Calculated properties

GGA-PBEsol gives Zn2Ir2TiScMg2 in P-4m2, #115 a formation energy of -0.46 eV per atom.

GGA-PBEsol predicts that ZnHg2Te3 in P-3m1, #164 has a formation energy of -0.10 eV per atom.

SCAN predicts that Ni2WSi2 in I4/mmm, #139 (remark: doubtful: it includes the strain energy of another functional's geometry) has a formation energy of -0.19 eV per atom.

r²SCAN gives KCs2HS2O8 in C2/m, #12 a formation energy of -1.86 eV per atom.

HSE06 gives HfZrSi in I4/mmm, #139 (remark: doubtful: it includes the strain energy of another functional's geometry) a formation energy of -0.70 eV per atom.

MACE-MPA-0 (machine-learned potential) predicts that AgIr4Ta3 in P4/mmm, #123 has a formation energy of -0.38 eV per atom.

HSE06 gives Ta5C3Sb2 in R-3m, #166 a formation energy of -0.44 eV per atom.

HSE06 predicts that CuCa in Pm-3m, #221 has a formation energy of -0.01 eV per atom.